- GaLaNi (P4/nmm, No. 129): PBEsol formation energy -0.54 eV/atom
- Se₃SrTe (P2₁2₁2₁, No. 19): r2SCAN+rVV10 formation energy -0.97 eV/atom
- AlNp₆O₁₂ (R-3, No. 148): r2SCAN formation energy -3.47 eV/atom
- C₂Si (Pna2₁, No. 33): r2SCAN formation energy 0.23 eV/atom
- Al₂Te₃ (C2/m, No. 12): r2SCAN+D4 formation energy -0.50 eV/atom [experimental value: Al2Te3 (phase not stated): formation enthalpy = -78 kcal/mol (298 K, combustion microbomb calorimetry)]
- Ba₄O₉Sr (I4/mmm, No. 139): r2SCAN formation energy -2.19 eV/atom
- O₂Pb (Pbca, No. 61): r2SCAN formation energy -0.93 eV/atom [experimental value: O2Pb (tetragonal, P42/mnm): formation enthalpy = -277.4 kJ/mol (298 K)]
- Ba₄O₁₃Ta₆ (I4/mmm, No. 139): r2SCAN formation energy -2.90 eV/atom
- F₁₆Ge₃MoO₂Te₃ (C2, No. 5): r2SCAN+D4 formation energy -2.26 eV/atom
- CsI₃Li₂ (Cmcm, No. 63): r2SCAN formation energy -1.51 eV/atom
- Al₂C₅Cd₂Ti₉Tl₂ (P-6m2, No. 187): r2SCAN+rVV10 formation energy -0.70 eV/atom
- MgO₆V₂ (C2/m, No. 12): PBE0 formation energy -2.55 eV/atom [experimental value: formation enthalpy = -2208.3 kJ/mol, or -2.5431 eV/atom (298 K)]
- Nb₃V (Fm-3m, No. 225): r2SCAN+rVV10 formation energy 0.04 eV/atom
- Be₆CuHg₃₂SbSe₄₀ (P2, No. 3), non-spin-polarized: r2SCAN+rVV10 formation energy -0.31 eV/atom
- Mg3Pd2Te (I4/mmm): r2SCAN formation energy -0.68 eV/atom
- AsAu (P4₂/mmc, No. 131): r2SCAN formation energy -0.03 eV/atom
- Ru5ZnAl7 (P-1): r2SCAN formation energy -0.65 eV/atom
- ScB3C3 (R-3c): r2SCAN formation energy -0.32 eV/atom
- AsRbS₆ (P2₁/m, No. 11): r2SCAN+rVV10 formation energy -0.36 eV/atom
- B₂Pd₃Pt (Pm, No. 6): r2SCAN formation energy -0.30 eV/atom
- BiScO4 (P2/c): r2SCAN+rVV10 formation energy -2.21 eV/atom
- AlBe₃CuO₅ (P6₃mc, No. 186): r2SCAN formation energy -2.70 eV/atom
- CsHg (P-1, No. 2): r2SCAN+rVV10 formation energy -0.24 eV/atom
- Cd₅In₂Mg₁₁Se₁₈ (P1, No. 1), non-spin-polarized: HSEsol formation energy -1.08 eV/atom